First-principles data

Si dangling bond back-bonded to two N and one O near the Si₄O₅N₂/Si(001) interface, 4.1 Å into the amorphous Si4O5N2 from interface 1, total charge 0, reaction: Si-H + HCl → Si-Cl + H2 / HSE06 (remark: one path at one site in one model; not checked against measurements) / energy of the initial state relative to the neutral passivated site alone and HCl in the gas: 0.69 eV / energy of the transition state relative to the neutral passivated site alone and HCl in the gas: 1.37 eV / energy of the final state relative to the neutral passivated site alone and HCl in the gas: 0.71 eV / reaction energy from separated reactants to separated products: 0.62 eV